[r2SCAN] thallium bismuth sulfide [R-3m, #166]: hole mass in the heaviest direction = 0.41 mₑ, holes' distance to the next band at their edge = 1.65 eV, electrons' least distance to the next band, among the states near their edge = 1.35 eV, holes' least distance to the next band, among the states near their edge = 1.54 eV, distance from the electrons' edge to the other spin's = 0.00 eV, distance from the holes' edge to the other spin's = 0.00 eV
[r2SCAN] Mg6SbPN2 [P4/mmm, #123]: net magnetic moment = 0.00 μB/atom
[r2SCAN+rVV10] Na2Ti2O4(OH)2·H2O [P2, #3]: density = 3.01 g/cm³, energy above competing phases = 49 meV/atom, cohesive energy = 4.92 eV/atom
[r2SCAN] α-arsenic(III) telluride: formation energy = 0.00 eV/atom; vs experimental value: formation enthalpy -9 kcal/mol (298 K)
[a calculation of effective masses (r2SCAN on HSE06's structure, without spin-orbit coupling)] gallium(III) arsenide: electron mass in the lightest direction = 0.06 mₑ, electron mass in the heaviest direction = 0.06 mₑ, density-of-states mass of the electrons = 0.05 mₑ, electrons' distance to the next band at their edge = 3.14 eV, electrons' least distance to the next band, among the states near their edge = 3.02 eV, mean hole mass = 0.36 mₑ; vs experimental value: electron mass 0.0665 m_e (zincblende), hole mass 0.51 m_e (300 K)
[r2SCAN] scheelite-type thallium(I) perrhenate: formation energy = -1.66 eV/atom
[r2SCAN] Y2Zr3O9 [P1, #1]: density = 5.66 g/cm³, cohesive energy = 7.45 eV/atom
[r2SCAN] Pd4ZnAl3 [R-3m]: volume = 14.1 Å³/atom
[r2SCAN] Pd2B [Pnnm]: formation energy = -0.28 eV/atom
[r2SCAN] HfWSi [F-43m, #216] (remark: the magnetic order is undecided): net magnetic moment = 0.16 μB/atom
[r2SCAN] Ba2Ge [I4/mcm, #140]: density = 4.52 g/cm³, energy above competing phases = 190 meV/atom, cohesive energy = 3.10 eV/atom
[r2SCAN] iron sulfarsenide [P2_1, #4] (remark: without LO-TO splitting): highest zone-center phonon frequency = 446 cm-1
[r2SCAN+rVV10] BiAlBr6 [P-1, #2]: density-of-states mass of the electrons = 1.15 mₑ, electron mass in the lightest direction = 0.47 mₑ, electron mass in the heaviest direction = 2.09 mₑ, electrons' distance to the next band at their edge = 0.45 eV, density-of-states mass of the holes = 7.52 mₑ, hole mass in the lightest direction = 2.37 mₑ
[PBEsol] Sr3Al2Si2 [Immm, #71]: phonon-limited resistivity at 300 K = 46.9 μΩ cm
[r2SCAN+D4] DySBr [Pmmn, #59]: lowest optical vibration at Γ = 47 cm⁻¹, highest vibration at Γ, with the longitudinal shift = 343 cm⁻¹, least principal static permittivity = 5.15
[r2SCAN+rVV10] NaCuTe [P2_1/m, #11]: formation energy = -0.57 eV/atom
[r2SCAN+rVV10] LiAcSb2 [P4/nmm, #129]: volume = 28.4 Å³/atom
[r2SCAN+rVV10] Mo2Pb9S4 [P-3m1, #164]: formation energy = -0.33 eV/atom
[HSE06] LiBiNb2O7 [Aem2]: calculated band gap = 3.78 eV
[HSE06] NaIn(CO3)2 [Pbcn, #60]: net magnetic moment = 0.00 μB/atom
[HSE06] Cs2CeS3 [Cmc2_1, #36]: calculated least direct gap = 2.34 eV
[r2SCAN+D4] α-lithium iodate: density = 4.63 g/cm³, energy above competing phases = -63 meV/atom; vs experimental value: density 4.502 g/cm³ (305 K)
[r2SCAN] LiAgF4 [Pbam, #55]: volume = 12.3 Å³/atom
[r2SCAN, of the electrons alone, at long wavelengths] LuAgSe2 [I4_1md, #109]: birefringence = 0.173, refractive index = 2.858